Simulation summary

crystal  space group  case  functional  maximum host-atom displacement [Å]
tetragonal TiSiO4 (titanium orthosilicate)  I-4  neutral Li_i defect, cell size N_atoms = 24  GGA-PBE  0.486
rutile ruthenia  -  neutral C_i defect, cell size N_atoms = 24  GGA-PBEsol  1.276
trigonal ordered Sn0.25Ge0.75  P3m1  neutral H_i defect, cell size N_atoms = 32  DFT-LDA  0.177
trigonal GaInNAs  P3m1  neutral V_N defect, cell size N_atoms = 36  GGA-PBE  0.553
monoclinic ordered Ge0.5Si4.5C2  Cm  neutral V_Si defect (site 5 of 9), cell size N_atoms = 42  r2SCAN meta-GGA  0.455
rhombohedral ordered Mg0.6Zn0.4O  R-3m  neutral Li_i defect, cell size N_atoms = 40  GGA-PBEsol  0.328
Suzuki phase CdNa6Cl8  -  neutral Na_i defect, cell size N_atoms = 30  GGA-PBE  0.274
hexagonal Ni2RbCsCl6  P-6m2  neutral F_i defect, cell size N_atoms = 30  r2SCAN meta-GGA  1.558